SbInF6 (space group R-3)
functional: PET-OMat-S (machine-learned potential)
atomic volume: 18.4 A^3/atom